{"formula": "hafnium zirconate", "sg": "P21", "case": "point defect Pd_Hf, chemically ordered alloy", "xc": "DFT-HSE06", "distance from the Pd atom to its nearest neighbour, O (charge +2) [Å]": 1.92, "displacement of the Pd atom from the lattice site (charge +2) [Å]": 0.51, "distance from the Pd atom to its nearest neighbour, O (charge +1) [Å]": 1.94, "displacement of the Pd atom from the lattice site (charge +1) [Å]": 0.38, "distance from the Pd atom to its nearest neighbour, O (charge 0) [Å]": 1.96, "displacement of the Pd atom from the lattice site (charge 0) [Å]": 0.34}
{"formula": "bixbyite scandium(III) oxide", "case": "point defect Pd_Sc, Wyckoff 8a site, 6-fold coordinated by O, mean neighbour distance 2.12 Å", "xc": "DD-RSH-CAM", "distance from the Pd atom to its nearest neighbour, O (charge -2) [Å]": 2.32, "displacement of the Pd atom from the lattice site (charge -2) [Å]": 0.00, "distance from the Pd atom to its nearest neighbour, O (charge -3) [Å]": 2.11, "displacement of the Pd atom from the lattice site (charge -3) [Å]": 1.08}